{"formula": "C on Si's site near the interface of nitrided SiO2 on the polar faces of 4H-SiC", "case": "0.9 Å into the amorphous SiO2 from interface 2, the C face, (000-1), of 4H-SiC against nitrided SiO2, at a site bonded to 1 C + 3 O", "xc": "r2SCAN meta-GGA", "remark": "one site in one model; shallow levels aren't counted; includes a wider rearrangement of the stack", "most stable charge state from the VBM to the CBM of 4H-SiC [e]": 0.00}
{"formula": "C dangling bond with three Si neighbors and an added H atom near the 4H-SiC(0001)/Al2O3 interface", "case": "distance from interface 2 1.0 Å, within 4H-SiC, (000-1) C-face in contact with Al2O3", "xc": "HSE06 hybrid DFT", "remark": "one site in one model; shallow levels aren't counted; a lower structure may be missing; a lower state of another sort isn't counted", "most stable charge state from the VBM to the CBM of 4H-SiC [e]": 0.00}